[r2SCAN+rVV10] CuZn(110) on a δ-MoN-structured MoN(10−11) substrate: work of separation W_sep = 2.96 J/m², work of adhesion (capped at twice the metal surface energy) = 2.96 J/m², angle of contact = 33 deg, interfacial distance = 2.05 Å
[r2SCAN+rVV10] cubic GeTe(110) deposited on rhombohedral LaSb5O12(10-14): work of separation W_sep = 0.85 J/m², shortest distance across the interface = 1.79 Å, interfacial dipole = -0.14 eV